DFT results

HSE06 predicts that Ga substituting for Al near the interface of Al2O3 on Al0.25Ga0.75N(0001) (interface 1, Al0.25Ga0.75N (0001) (Ga face)/amorphous Al2O3, d = 1.7 Å into the Al2O3, site bonded to 5 O atoms) (remark: one site in one model; shallow levels aren't counted) has a stable charge across the gap of Al0.25Ga0.75N of 0.00 e.
HSE06 gives a three-N-backbonded Ga dangling bond plus OH near the interface between SiO2 and the polar faces of Al0.25Ga0.75N (0.5 Å into Al0.25Ga0.75N from its metal-face (0001) plane, which forms interface 1 with SiO2) (remark: one site in one model; shallow levels aren't counted; a lower structure may be missing; the passivant also bonds to other atoms) a stable charge across the gap of Al0.25Ga0.75N of 0.00 e.
r2SCAN gives O_N at an interfacial N dangling bond with Ga2Al back-bonds in Si3N4 on the polar faces of Al0.25Ga0.75N (1.1 Å from the Si3N4/N-face Al0.25Ga0.75N(000-1) interface (interface 2), on the Al0.25Ga0.75N side) (remark: one site in one model; shallow levels aren't counted) a stable charge across the gap of Al0.25Ga0.75N of 0.00 e.